Computed values

formula  symmetry  system  method  remark  result  expt.
L12 Pt₃Sn  -  -  DFT (PBE)  -  elastic stiffness constant C44 66.32 GPa; polycrystalline Poisson's ratio ν (Hill average) 0.362; speed of sound (longitudinal, polycrystalline) 3.984 km s⁻¹; polycrystalline shear wave velocity 1.850 km s⁻¹; Debye temperature ΘD from the average sound velocity 241.4 K  -
osbornite (titanium nitride)  -  -  DFT (PBEsol)  -  elastic stiffness constant C44 169.2 GPa  C44 = 170 GPa (cubic)
AgCuSn  I4/mmm  -  PET-OMAD-S (machine-learned potential)  -  elastic stiffness constant C44 0.58 GPa  -
Zr₂PtNiGe₂  P4̄m2  -  SevenNet-l3i5+D3(BJ) (machine-learned potential)  -  elastic stiffness constant C44 46.01 GPa; polycrystalline Poisson's ratio ν (Hill average) 0.374; speed of sound (longitudinal, polycrystalline) 4.822 km s⁻¹; polycrystalline shear wave velocity 2.164 km s⁻¹; Debye temperature ΘD from the average sound velocity 276.8 K  -
wurtzite MgTe  P63mc  -  PET-OMAD-S (machine-learned potential)  -  elastic stiffness constant C44 10.24 GPa; polycrystalline Poisson's ratio ν (Hill average) 0.356; speed of sound (longitudinal, polycrystalline) 3.694 km s⁻¹; polycrystalline shear wave velocity 1.745 km s⁻¹; Debye temperature ΘD from the average sound velocity 181.6 K  -
TaMo₇N₈  P3m1  -  MACE-MPA-0 (machine-learned potential)  -  elastic stiffness constant C44 169.7 GPa; polycrystalline Poisson's ratio ν (Hill average) 0.307; speed of sound (longitudinal, polycrystalline) 7.728 km s⁻¹; polycrystalline shear wave velocity 4.080 km s⁻¹; Debye temperature ΘD from the average sound velocity 627.6 K  -
gallium arsenide (GaAs)  P6₃mc  using the InAs cell parameters  DFT-LDA  doubtful  elastic stiffness constant C44 27.88 GPa; polycrystalline Poisson's ratio ν (Hill average) 0.015; speed of sound (longitudinal, polycrystalline) 3.765 km s⁻¹; polycrystalline shear wave velocity 2.642 km s⁻¹; Debye temperature ΘD from the average sound velocity 283.4 K  unstrained GaAs (F-43m): Poisson's ratio = 0.24, longitudinal speed of sound = 5.24 km/s, transverse speed of sound = 3.35 km/s (300 K); unstrained GaAs (cubic, F-43m): Debye temperature = 344 K
Ta2Nb3C5  R-3m  -  PET-OMAD-S (machine-learned potential)  -  elastic stiffness constant C44 182.5 GPa; polycrystalline Poisson's ratio ν (Hill average) 0.286; speed of sound (longitudinal, polycrystalline) 6.695 km s⁻¹; polycrystalline shear wave velocity 3.664 km s⁻¹; Debye temperature ΘD from the average sound velocity 546.9 K  -